Computed values

Crystal  Case  Theory  Remark  Isotropic ²⁵Mg hyperfine coupling a [MHz]  Axial ²⁵Mg hyperfine coupling b (A∥ = a + 2b) [MHz]
periclase (MgO)  magnesium-site vanadium, charge +1, spin 1, about D4h symmetry, nucleus: Mg with 6 O at 2.08 to 2.13 Å, 3.0 Å from the atom with the most spin, mean of 8 alike  r²SCAN on HSE06 geometries  the isotropic part lacks core polarization  -0.48  -0.17